Calculated properties

Q: What does PBEsol give for BaAg2Bi2 [P21/m]?
A: The bulk elastic modulus is 53 GPa.

Q: What does PBEsol give for MgAg2TiS4 [I-4]?
A: The bulk elastic modulus is 66 GPa.

Q: What does PET-OMAD-S+D3(BJ) (machine-learned potential) give for ordered Ti2Ru3BiSb0.5As0.5 [Cm, no. 8]?
A: The bulk elastic modulus is 187 GPa.

Q: What does PET-OMat-S (machine-learned potential) give for Cu2NiSiO5 [C2/m, no. 12]?
A: The bulk elastic modulus is 115 GPa.

Task: estimate the PET-OMAD-S (machine-learned potential) result for ordered Ga0.2Al0.8N [Immm, no. 71].
Answer: bulk elastic modulus 258 GPa

Q: What does PET-OMAD-S (machine-learned potential) give for ScNb2B4 [Immm, no. 71]?
A: The bulk elastic modulus is 217 GPa.

Q: What does PET-OMat-S (machine-learned potential) give for CaSn2Te3 [Immm]?
A: The bulk elastic modulus is 39 GPa.

Task: estimate the r2SCAN result for Zr2ScPt3Zn3 [Amm2, no. 38].
Answer: bulk elastic modulus 148 GPa

Task: estimate the PET-OMat-S (machine-learned potential) result for NiAgIn2 [Imm2, no. 44].
Answer: bulk elastic modulus 70 GPa

Task: estimate the MACE-MPA-0 (machine-learned potential) result for BaGeAs2 [I-42d].
Answer: bulk elastic modulus 41 GPa

Task: estimate the PBEsol result for ordered Sn0.125Ge0.625Si0.25 [I-4, no. 82].
Answer: bulk elastic modulus 70 GPa

Q: What does MACE-MPA-0 (machine-learned potential) give for CdHgOSe [Pca21, no. 29]?
A: The bulk elastic modulus is 63 GPa.

Task: estimate the SevenNet-l3i5 (machine-learned potential) result for trinickel boride [Cmcm, no. 63].
Answer: bulk elastic modulus 222 GPa

Task: estimate the MACE-MPA-0+D3(BJ) (machine-learned potential) result for Ca6S2OCl6 [P-31m].
Answer: bulk elastic modulus 28 GPa

Task: estimate the PET-OMat-S (machine-learned potential) result for Sc4TiIn5 [P4/mmm, no. 123].
Answer: bulk elastic modulus 68 GPa

Q: What does PET-OMAD-S (machine-learned potential) give for LuLi3Ag2 [C2/m, no. 12]?
A: The bulk elastic modulus is 41 GPa.